Simulation summary

rhombohedral Zn17Al2 (R-3m)
functional: r²SCAN
real part of the relative permittivity at 633 nm: -37
absorptive part ε2 of the complex permittivity for 633 nm light: 28

monoclinic Pd7Cu2Zn2 (C2/m)
functional: r²SCAN
real part of the relative permittivity at 633 nm: -5.2
absorptive part ε2 of the complex permittivity for 633 nm light: 23